Simulation summary

Task: estimate the mBEEF result for Fr<sub>9</sub>SbAs<sub>2</sub> [Immm, #71].
Answer: calculated band gap 0.50 eV

Q: What does r2SCAN+rVV10 give for Ag2Ni [P-3m1] (on the lattice of Pt2Ni)?
A: The calculated band gap is 0.00 eV.

Task: estimate the r2SCANh result for Ba<sub>2</sub>TlNbO<sub>6</sub> [Fm-3m, #225].
Answer: calculated band gap 3.62 eV

Task: estimate the DFT-HSE06 result for MgPbZn2Se2S2 [Cm].
Answer: calculated band gap 1.79 eV

Q: What does GW (G0W0 from r2SCAN) give for Rb<sub>2</sub>AsSiH [P2<sub>1</sub>/m, #11]?
A: The calculated band gap is 1.60 eV.

Task: estimate the optB88-vdW result for beta-chromic phosphate ((010)-layered antiferromagnetic order).
Answer: calculated band gap 1.23 eV

Task: estimate the DFT-HSE06 result for TlAsP<sub>2</sub>S<sub>6</sub> [P2<sub>1</sub>, #4] (fixed TlSbP<sub>2</sub>S<sub>6</sub> cell).
Answer: calculated band gap 2.99 eV

Task: estimate the DFT-HSE06 result for MgAu2GeSe4 [I-42m].
Answer: calculated band gap 0.16 eV

Q: What does DFT-PBEsol give for Zn<sub>2</sub>SnSiP<sub>4</sub> [I-4, #82]?
A: The calculated band gap is 1.08 eV.

Task: estimate the WC result for rhombohedral perovskite potassium niobium oxide (-4.5% (11-20) biaxial strain, out-of-plane dimension fixed).
Answer: calculated band gap 1.71 eV

Task: estimate the PBE0 result for BeCN<sub>2</sub> [I-42d, #122].
Answer: calculated band gap 6.62 eV

Q: What does DFT-PBEsol give for Ni2ZrTi [C2/m]?
A: The calculated band gap is 0.00 eV.

Task: estimate the DFT-HSE06 result for La<sub>4</sub>IrRh<sub>3</sub>Au<sub>2</sub> [Cm, #8] (+2.25% uniaxial strain parallel to [100]).
Answer: calculated band gap 0.00 eV

Q: What does rev-vdW-DF2 give for BaSrAu<sub>2</sub>Sn [C2, #5] (ordered, space group Imm2, 100% unlike pairs)?
A: The calculated band gap is 0.00 eV.

Q: What does DFT-HSE06 give for TiCo6Si5 [Cmmm] (at 6 GPa)?
A: The calculated band gap is 0.00 eV.

Q: What does DFT-HSE06 give for TaPt<sub>3</sub> [Fm-3m, #225] (fixed TaCu<sub>3</sub> cell)?
A: The calculated band gap is 0.00 eV.

Q: What does HSE12s give for ZrTaNb [P3m1, #156]?
A: The calculated band gap is 0.00 eV.

Task: estimate the vdW-DF-cx result for tetragonal CHN [I4mm, #107].
Answer: calculated band gap 6.81 eV

Task: estimate the PBEsol+DMFT result for NaMnO2 [P2/c] (+0.75% uniaxial strain along [001]).
Answer: calculated band gap 1.93 eV

Q: What does HSE06+D3(BJ) give for HfTiSe<sub>2</sub>Te<sub>2</sub> [Cm, #8]?
A: The calculated band gap is 0.00 eV.

Task: estimate the WC result for a freestanding sheet of ScGeBiTe<sub>4</sub> (+3% in-plane biaxial strain).
Answer: calculated band gap 0.73 eV

Task: estimate the DFT (LDA) result for NbAg2 [P6/mmm] (+3.38% shear strain between [0001] and [1-100]).
Answer: calculated band gap 0.00 eV

Q: What does DFT-HSE06 give for YBiTe [P4/nmm, #129]?
A: The calculated band gap is 0.00 eV.

Q: What does DFT-r2SCAN give for wurtz-kesterite Ag<sub>2</sub>ZnSiS<sub>4</sub> (6 GPa)?
A: The calculated band gap is 2.51 eV.
When Ag2ZnSiS4 (Pc) at ambient pressure is measured, the optical gap is 3.28 eV.